First-principles data

crystal	space group	case	functional	remark	number of unpaired electrons in the +1 charge state	number of unpaired electrons in the 0 charge state
ScAl3N4	Cm	Zr_Sc	r2SCAN with HSE06 band edges	further charges may be stable	0.00	1